Calculated properties

the second intermediate in the aqueous cleavage of the Si-O bond of Si(CH3)F2-OSiH3 (a cluster model of a low-k organosilicate) by water (helped by H3PO4), 3 further explicit waters, etchant at 1 mol/L, associative path; at this point: adduct | B3LYP-D4/C-PCM | Si(central)–O(leaving) bond length 1.833 Å
non-crystalline LaAlO3, reaction La-O + HCl → La-Cl + H-O of one molecule with one La-O bond, one bond selected for low ETS, r = 2.28 Å, CN(attacked La) = 6 O, CN(leaving O) = 3 La, θ(La–O–La) = 103° and 114° relative to the bond | PBE0-D3(BJ) on r2SCAN+rVV10 geometries (remark: the same calculation in r2SCAN+rVV10 missed its lab check on reaction energies; a learned potential made the glass; other bonds change too; the search is unsure in glasses with a metal; the molecule falls apart with no barrier; the attacked bond doesn't fully break) | net reaction energy E_rxn (reference: molecule in vacuum and empty glass matrix, negative values favorable) -1.42 eV
hydroxylated wurtzite ZnO(0001), with 5.6 bridging OH per nm², reaction O-H* + O-Zn(OH)* → (O)2Zn* + H2O (condensation; following O-H* + ZnMe2 → O-ZnMe* + CH4 and then O-ZnMe* + H2O → O-Zn(OH)* + CH4; the grafted Zn is bonded to one O and one OH of the surface), 1.08 nm² cell | transition-state theory on rev-vdW-DF2//r2SCAN+rVV10 (remark: not checked against measurements; may be largely strain; the polar slab has an unscreened field; the products lie above the transition state) | lg(k/s⁻¹) at 100 °C -1.5 | lg(k/s⁻¹) at 200 °C 1.4 | lg(k/s⁻¹) at 300 °C 3.3 | lg(k/s⁻¹) at 400 °C 4.6
Ti2AlC (P63/mmc), vacancy-mediated migration of Zr, substitutional on the Al site, paired with V_Al | RPBE on r2SCAN geometries (remark: the same calculation in r2SCAN missed its lab check; an upper bound) | Ea for diffusion at constant cv 0.84 eV
amorphous indium-gallium oxide (1:1 In:Ga), O atom (bonded to 1 In and 2 Ga; 2.63 Å from the defect) at interstitial H (charge -1; as H on metal; nearest metals In at 1.7 Å, Ga at 2.7 Å, In at 2.8 Å, Ga at 2.8 Å and Ga at 3.4 Å) | r2SCAN (remark: not checked against measurements; a learned potential made the glass; usually not the lowest form at this charge; without the cell's charged background, about 0.2 eV higher per unit of positive charge; with the core hole its sign may differ) | initial-state chemical shift of the O 1s binding energy from its mean in the defect-free film -0.04 eV | initial-state oxygen 1s core-electron binding energy minus that of the same atom without the defect -0.05 eV
an extra Co atom in amorphous Sc2O3, charge +1, Fermi level at mid-gap, mean over cells' lowest sites | DD-PBE0 on r2SCAN geometries (remark: not checked against measurements; a learned potential made the glass) | insertion energy relative to an isolated Co atom -2.85 eV
Li substituted at the Ti position in non-crystalline TiSi, averaged over sites | RPBE on r2SCAN geometries (remark: not checked against measurements; a learned potential made the glass; sites were chosen for an easy hop of the host's atom) | binding energy to a neighboring Ti vacancy (positive = attractive) -0.06 eV | activation barrier for a jump into an adjacent vacant Ti site 0.27 eV
bulk solid LaF3 (P-3c1), etch reaction LaF3(s) + 2 PEt3(g) → LaF3(PEt3)2(g) | HSE06-D3(BJ)//r2SCAN+rVV10 (remark: only r2SCAN+rVV10 has a lab check's verdict) | overall reaction energy, normalised to the number of atoms removed 2.54 eV